DFT results

## tetragonal AlMoNb2 (space group P4_2/mmc), in the V2MoAl lattice
DFT-PBEsol results
ρph(300 K) in the ab plane: 55.01 micro-ohm cm
ρph(300 K) along c: 77.28 micro-ohm cm
electron-phonon coupling constant λ: 1.112
electron mean free path λ (300 K): 1.721 nm

## rhombohedral CSTi2 (space group R3m)
DFT-PBEsol results
remark: doubtful
ρph(300 K) in the ab plane: 18.93 micro-ohm cm
ρph(300 K) along c: 33.03 micro-ohm cm
electron-phonon coupling constant λ: 0.058
electron mean free path λ (300 K): 32.79 nm
experiment: CSTi2 (211 MAX phase, P63/mmc): resistivity 52 μΩ cm (300 K); CSTi2 (MAX phase, P63/mmc): resistivity 52 μΩ cm (300 K, residual resistivity ratio 2.3)

## tetragonal Al2CaCu4 (space group I4/mmm)
DFT-r2SCAN results
ρph(300 K) in the ab plane: 8.482 micro-ohm cm
ρph(300 K) along c: 12.28 micro-ohm cm
electron-phonon coupling constant λ: 0.273
electron mean free path λ (300 K): 13.77 nm

## rhombohedral CuIr (space group R-3m)
DFT-PBEsol results
remark: doubtful
ρph(300 K) in the ab plane: 11.35 micro-ohm cm
ρph(300 K) along c: 12.44 micro-ohm cm
electron-phonon coupling constant λ: 0.442
electron mean free path λ (300 K): 5.079 nm

## Ti5WAu2 (space group P-4m2)
DFT-r2SCAN results
ρph(300 K) in the ab plane: 51.31 micro-ohm cm
ρph(300 K) along c: 106.2 micro-ohm cm
electron-phonon coupling constant λ: 0.650
electron mean free path λ (300 K): 3.394 nm

## BaCuSiGe2 (space group I4mm)
DFT-PBEsol results
ρph(300 K) in the ab plane: 8.546 micro-ohm cm
ρph(300 K) along c: 53.19 micro-ohm cm
electron-phonon coupling constant λ: 0.258
electron mean free path λ (300 K): 17.05 nm

## tetragonal Pd2TiZn (space group I4/mmm)
DFT-r2SCAN results
remark: doubtful
ρph(300 K) in the ab plane: 35.24 micro-ohm cm
ρph(300 K) along c: 35.83 micro-ohm cm
electron-phonon coupling constant λ: 0.098
electron mean free path λ (300 K): 23.71 nm

## tetragonal Al3GaLa (space group I4mm)
DFT-r2SCAN results
ρph(300 K) in the ab plane: 24.87 micro-ohm cm
ρph(300 K) along c: 16.45 micro-ohm cm
electron-phonon coupling constant λ: 0.484
electron mean free path λ (300 K): 6.728 nm

## CaSr4 (space group R-3m), on the lattice of BaSr4
DFT-PBEsol results
remark: doubtful
ρph(300 K) in the ab plane: 48.34 micro-ohm cm
ρph(300 K) along c: 41.67 micro-ohm cm
electron-phonon coupling constant λ: 0.222
electron mean free path λ (300 K): 12.38 nm

## Ag3Al5 (space group P-6m2)
DFT-r2SCAN results
ρph(300 K) in the ab plane: 9.818 micro-ohm cm
ρph(300 K) along c: 13.58 micro-ohm cm
electron-phonon coupling constant λ: 0.432
electron mean free path λ (300 K): 11.66 nm

## Nb4CN3 (space group P-3m1)
DFT-r2SCAN results
ρph(300 K) in the ab plane: 22.11 micro-ohm cm
ρph(300 K) along c: 53.75 micro-ohm cm
electron-phonon coupling constant λ: 0.312
electron mean free path λ (300 K): 8.455 nm

## hexagonal B4HfY (space group P6/mmm), 2/2 superlattice
DFT-PBEsol results
ρph(300 K) in the ab plane: 11.16 micro-ohm cm
ρph(300 K) along c: 19.39 micro-ohm cm
electron-phonon coupling constant λ: 0.316
electron mean free path λ (300 K): 13.99 nm

## Y4RuZn3 (space group P4/mmm)
DFT-r2SCAN results
ρph(300 K) in the ab plane: 39.73 micro-ohm cm
ρph(300 K) along c: 48.21 micro-ohm cm
electron-phonon coupling constant λ: 0.558
electron mean free path λ (300 K): 3.959 nm

## trigonal Al2C2La (space group P-3m1)
DFT-r2SCAN results
ρph(300 K) in the ab plane: 17.64 micro-ohm cm
ρph(300 K) along c: 241.0 micro-ohm cm
electron-phonon coupling constant λ: 0.447
electron mean free path λ (300 K): 6.949 nm

## tetragonal AgBaMg2Si (space group I4mm)
DFT-r2SCAN results
ρph(300 K) in the ab plane: 23.88 micro-ohm cm
ρph(300 K) along c: 20.92 micro-ohm cm
electron-phonon coupling constant λ: 0.294
electron mean free path λ (300 K): 8.888 nm

## 3C-metallic silver, +3% biaxial strain in (111), no Poisson relaxation
DFT-r2SCAN results
ρph(300 K) in the ab plane: 2.443 micro-ohm cm
ρph(300 K) along c: 2.300 micro-ohm cm
electron-phonon coupling constant λ: 0.185
electron mean free path λ (300 K): 37.85 nm
experiment: unstrained Ag (Fm-3m): resistivity 1.6 μΩ cm (300 K), electron–phonon coupling constant 0.1 (point-contact (transport-like) lambda, free-electron model, point-contact spectroscopy); unstrained Ag (fcc, Fm-3m): resistivity 1.6 μΩ cm (293 K)